First-principles data

When the Zn_6 cluster on α-cristobalite SiO2(101) (2.4 OSiMe3/nm², 2.4 OH/nm²) (lowest-energy structure found, unreacted with the surface) is calculated with GGA-PBEsol (remark: the same calculation in r2SCAN+rVV10 missed its lab check; may include a change of the surface itself; an atom lies within the surface), the energy per atom relative to the bulk metal is 1.16 eV, the energy released per atom on forming the adsorbed cluster from free gas-phase atoms (positive if exothermic) is 0.43 eV, the E_4 + E_2 − E_N (adsorbed clusters, N the total number of atoms) is 0.61 eV and the E_3 + E_3 − E_N (adsorbed clusters, N the total number of atoms) is 1.04 eV.